DFT results

Crystal & Space group & Case & Method & Remark & Result \\
\hline
LaPtNiGa intermetallic & #160 & - & DFT-LDA & - & volume per atom 19 A^3/atom \\
ZnGa2Se2 & C2/m & on the lattice of HgGa2Se2 & PBEsol0 & - & calculated minimum direct band gap 2.219 eV \\
Cs$_{2}$SnCl$_{2}$Br$_{2}$ & #139 & - & r2SCAN meta-GGA & - & volume per atom 40 A^3/atom \\
Mg2Zn2S3Te & Amm2 & - & HSE06 hybrid DFT & - & volume per atom 24 A^3/atom \\
Ga$_{4}$Al$_{2}$Sb$_{3}$As$_{3}$ & #115 & - & r2SCAN meta-GGA & - & density 4.942 g/cm³; mean nearest-neighbour distance 2.530 Å; cell parameter a 4.184 Å; c 17.72 Å; average distance from the Sb site to its 4 nearest neighbors 2.622 Å \\
ordered In$_{0.5}$Al$_{0.5}$P & #115 & (001) in-plane biaxial strain of +3%, no out-of-plane cell relaxation & r2SCAN meta-GGA & - & elastic strain energy 21.50 meV per atom; avg. in-plane stress (+ = tension) 4.725 GPa \\
CdSb$_{2}$ (cadmium antimonide) & #33 & - & r2SCAN meta-GGA & without LO-TO splitting & maximum zone-center phonon frequency (no LO-TO splitting) 181 cm⁻¹ \\
CsZnGaF6 & P312 & on the lattice of CsZnAlF6 & r2SCAN meta-GGA & - & static k value 5 \\
CsCoS$_{2}$ (cesium cobalt sulfide) & #71 & - & MACE-MPA-0 (machine-learned potential) & doubtful: it relaxed to a cell whose proportions differ from the given one's by over 8% & lowest zone-center optical phonon frequency (negative if imaginary) 21.75 cm⁻¹ \\
AlBiO$_{4}$ (aluminum bismuth oxide) & #65 & - & r2SCAN meta-GGA & - & formation energy -1.9 eV atom⁻¹ \\
monoclinic AgBaBiS3 & No. 11 & - & DFT (PBEsol) & doubtful & orientationally averaged effective hole mass (harmonic average) 1.414 m_e \\
MnNiCu$_{2}$ intermetallic & #119 & - & DFT (PBEsol) & without LO-TO splitting & maximum zone-center phonon frequency (no LO-TO splitting) 272 cm⁻¹ \\
SrCuH$_{3}$ (strontium copper hydride) & #36 & - & r2SCAN meta-GGA & - & d$_{max}$ from H to its first coordination shell 1.665 Å \\
CdSbI & P21/m & - & HSE06+D3(BJ) & - & calculated bandgap 0.8 eV \\
NbNi5 & Cmmm & - & vdW-DF-cx & - & electronic DOS in a window of about ±0.2 eV centered on the Fermi energy 0.839 states/eV per atom \\
SrPbP (strontium lead phosphide) & #129 & pressurized to 1.5 GPa & r2SCAN meta-GGA & without LO-TO splitting & maximum zone-center phonon frequency (no LO-TO splitting) 334 cm⁻¹ \\
BaSrGa4 & F-43m & - & DFT (PBEsol) & without LO-TO splitting & maximum zone-center phonon frequency (no LO-TO splitting) 173 cm⁻¹ \\
La2Ni2Sn & Immm & - & HSE06 hybrid DFT & - & lowest zone-center optical phonon frequency (negative if imaginary) 84.51 cm⁻¹ \\
RhPt$_{2}$Al$_{2}$ intermetallic & #12 & - & HSE06 hybrid DFT & - & calculated bandgap 0.0 eV \\
Ba$_{2}$AgAuSb$_{2}$ (barium silver gold antimonide) & #7 & - & MS-PBEl & doubtful: it includes the strain energy of another functional's geometry & mixing enthalpy with respect to I41md BaAgSb and I41md BaAuSb 1.826 meV per atom \\
ordered Rb$_{2}$Se$_{0.5}$S$_{2.5}$ & #8 & - & PET-MAD-S 1.6 (machine-learned potential) & - & formation energy -1.0 eV atom⁻¹ \\
VHf$_{2}$NbC$_{4}$ (vanadium hafnium niobium carbide) & #47 & - & MACE-MPA-0 (machine-learned potential) & - & bulk modulus K 272 GPa \\
B2AlInPAs3 & Cm & - & LAK & doubtful: it includes the strain energy of another functional's geometry & mixing enthalpy with respect to Cm B$_{2}$Al$_{2}$PAs$_{3}$ and Cm B$_{2}$In$_{2}$PAs$_{3}$ 8.255 meV per atom \\
ScNiPdIn intermetallic & #216 & - & MACE-MPA-0 (machine-learned potential) & - & bulk modulus K 107 GPa \\